DFT (r2SCAN) predicts that InZrTaN4 [C2/m, no. 12] has an average volume per atom of 13.2 Å³ per atom.

r2SCAN+U predicts that NiGaF5 [I-42d, no. 122] has an average volume per atom of 11.0 Å³ per atom.

DFT (r2SCAN) gives MnFe4Ga3 [I4/mmm, no. 139] an average volume per atom of 12.9 Å³ per atom.

DFT (r2SCAN) predicts that Co3MoN4 [Pmn21, no. 31] has an average volume per atom of 11.3 Å³ per atom.

DFT (r2SCAN) gives Ti4Nb2Mn6Sn [R-3m, no. 166] an average volume per atom of 15.7 Å³ per atom.

r2SCAN+rVV10 gives MoSbS4 [P1, no. 1] an average volume per atom of 23.0 Å³ per atom.

DFT (r2SCAN) gives Pd3B2 [Pnnm, no. 58] an average volume per atom of 12.1 Å³ per atom.

DFT (r2SCAN) predicts that La3Ru7 [P-1] has an average volume per atom of 19.7 Å³ per atom.

r2SCAN+U predicts that CuTi2MoO6 [Pmma] has an average volume per atom of 11.9 Å³ per atom.

DFT (r2SCAN) predicts that Cu2Be2O5 [C2, no. 5] has an average volume per atom of 8.6 Å³ per atom.

DFT (r2SCAN) predicts that NbN2 [Cmce] has an average volume per atom of 13.3 Å³ per atom.

r2SCAN+rVV10 gives VNi3P3 [Pbca, no. 61] an average volume per atom of 12.2 Å³ per atom.

DFT (r2SCAN) gives Rb2Au3In [Pmma, no. 51] an average volume per atom of 28.9 Å³ per atom.

r2SCAN+rVV10 predicts that AgBiRuO4 [P21, no. 4] has an average volume per atom of 13.1 Å³ per atom.

DFT (r2SCAN) gives HfZr3W2Re6 [P3m1] an average volume per atom of 17.6 Å³ per atom.

DFT (r2SCAN) gives Sr3Y2Si3 [Pc, no. 7] an average volume per atom of 30.6 Å³ per atom.